DFT results

When the transformation of CH3C(O)OOH plus Si(SiH3)(OSiH3)3 into CH3COOH plus Si(OSiH3)4 under aqueous conditions (undissociated molecules at 1 mol/L in pure water, no explicit solvent) is calculated with ωB97M-V/C-PCM//B3LYP-D4 (remark: checked against only a few measurements), the Gibbs energy of reaction at 25 °C is -549.7 kJ/mol.
We ran ωB97M-V/C-PCM//B3LYP-D4 on the aqueous reaction HF + H14Si9 (SMILES [SiH2]1[SiH]2[SiH2][SiH]3[SiH2][SiH]1[SiH2][SiH]3[SiH2]2) → H13FSi9 (SMILES F[Si]12[SiH2][SiH]3[SiH2][SiH]([SiH2][SiH]1[SiH2]3)[SiH2]2) + H2 (undissociated molecules at 1 mol/L in pure water, no explicit solvent) (remark: checked against only a few measurements) and found that its Gibbs energy of reaction at 25 °C is -72.3 kJ/mol.
When the reaction of Ti(OH)3(NHTi(OH)3) with CH3COOH in water to give Ti(OH)3(OC(O)(CH3)) and Ti(OH)3(NH2) (undissociated molecules at 1 mol/L in pure water, no explicit solvent) is calculated with ωB97M-V/C-PCM//B3LYP-D4 (remark: checked against only a few measurements), the Gibbs energy of reaction at 25 °C is -71.0 kJ/mol.
When the aqueous reaction HF + H10OSi5 (SMILES O[SiH]1[SiH2][SiH2][SiH2][SiH2]1) → SiHF(OH)(SiH2SiH2SiH2SiH3) (undissociated molecules at 1 mol/L in pure water, no explicit solvent) is calculated with ωB97M-V/C-PCM//B3LYP-D4 (remark: checked against only a few measurements), the Gibbs energy of reaction at 25 °C is -122.7 kJ/mol.
When the aqueous reaction H3PO4 + Zn(OH)(OSn(OH)3)(H2O)2 → Sn(OH)3(OP(O)(OH)2) + Zn(OH)2(H2O)2 (undissociated molecules at 1 mol/L in pure water, no explicit solvent) is calculated with ωB97M-V/C-PCM//B3LYP-D4 (remark: checked against only a few measurements), the Gibbs energy of reaction at 25 °C is 10.9 kJ/mol.
When the transformation of HF plus SiH2Br(SiH3) into HBr plus SiH2F(SiH3) under aqueous conditions (undissociated molecules at 1 mol/L in pure water, no explicit solvent) is calculated with DLPNO-CCSD(T)/CBS//B3LYP-D4 plus ωB97M-V/SMD solvation (remark: checked against only a few measurements; the continuum hydrates HF too weakly), the Gibbs energy of reaction at 25 °C is -17.6 kJ/mol.
We ran LC-ωPBE-D3(BJ)/SMD//B3LYP-D4 on the aqueous reaction HOOCCOOH + Si(OH)3(OAl(OH)2(H2O)) → Al(OH)2(OC(O)(C(O)(OH)))(H2O) + Si(OH)4 (undissociated molecules at 1 mol/L in pure water, no explicit solvent) (remark: checked against only a few measurements) and found that its Gibbs energy of reaction at 25 °C is -5.5 kJ/mol.
We ran ωB97M-V/SMD//B3LYP-D4 on the reaction H2O2 + Y(OH)2(OSi(OH)3)(H2O) → Y(OH)2(OOH)(H2O) + Si(OH)4 in water (undissociated molecules at 1 mol/L in pure water, no explicit solvent) (remark: checked against only a few measurements) and found that its Gibbs energy of reaction at 25 °C is 9.6 kJ/mol and its electronic energy of reaction is 22.8 kJ/mol.